B₂AsSb (P4̄m2, #115), +1.5% shear deformation between [100] and [001] by WC => computed minimum direct band gap 0.826 eV
RbAsS2 (Cc) by M06-SX => computed minimum direct band gap 3.102 eV
Ca₄As₂BrI (R3̄m, #166), using the Sr₄As₂BrI cell parameters by hybrid DFT (HSE06) => computed minimum direct band gap 2.317 eV
CdZnSeTe (R3m, #160), biaxially strained by -0.8% in the (101̄0) plane by hybrid DFT (HSE06) => computed minimum direct band gap 1.621 eV